* intermetallic CsTi2W5Bi (space group P4/nmm, no. 129): r2SCAN+rVV10 formation energy from the elements -0.10 eV per atom
* Ca2MgSn3Te6 (space group P-3m1), interstitial H: r2SCAN, against HSE06's band edges donor ionization energy 0.93 eV, acceptor ionisation energy (EA − EV) 0.19 eV, ionization energy of the deepest defect level, measured from the nearer band edge 0.19 eV, formation energy of interstitial H⁺ with the Fermi level at the valence band maximum 1.69 eV
* AlB12C6N10 (space group Pmm2, no. 25): r²SCAN bulk modulus K 129 GPa
* TlCu2Te2 (space group I4/mmm): r²SCAN net spin moment 0.00 μ_B/atom
* intermetallic MnAl12 (space group Im-3, no. 204): r²SCAN net spin moment 0.00 μ_B/atom
* GdSnI8O23F (space group P1): r2SCAN+rVV10 formation energy from the elements -0.76 eV per atom
* Rb3SiH3S2 (space group I4cm, no. 108): HSE06 theoretical Eg (direct) 4.21 eV, theoretical energy gap including spin-orbit interaction 4.09 eV, mass density 2.49 g cm⁻³, energy relative to the most stable decomposition products 35 meV/atom
* Sr10As2Se7 (space group P-1, no. 2): HSE06 theoretical band gap 1.92 eV
* ordered Na0.4Li1.6O (space group P4/nmm, no. 129), Mg_Li: the study of a defect in HSE06 (on r2SCAN's structures) acceptor transition level of the defect above the valence band maximum (HSE06) 5.50 eV, deepest defect energy level above the VBM or below the CBM, whichever is closer (DFT-HSE06) 0.27 eV, EC − ED of the dopant (HSE06) 0.27 eV
* Cd4AlCrO(BF4)4F11 (space group P1, no. 1): r2SCAN+rVV10 net spin moment 0.00 μ_B/atom
* Ti2Ge2SbTe (space group P4/nmm, no. 129): r²SCAN net spin moment 0.00 μ_B/atom
* magnesium cadmium indium telluride (Mg8Cd3InTe12) (space group P1, no. 1), (1 0 0) face: r²SCAN surface energy γ 0.31 J m⁻²